DFT results

Q: What does r2SCAN+rVV10 give for anatase TiO2 with 1 Pb for Ti and 2 Ta for Ti in 16 formula units (lowest arrangement found, stress-free, space group P1) (remark: not checked against measurements)?
A: The maximum O displacement from the ideal position is 0.79 angstrom.

Task: estimate the r2SCAN+rVV10 result for a SrTiO₃–CaTiO₃ perovskite superlattice with (110) orientation (alternating 2 and 2 cation layers, stress-free, space group P1̄) (remark: not checked against measurements).
Answer: maximum O displacement from the ideal position 0.45 angstrom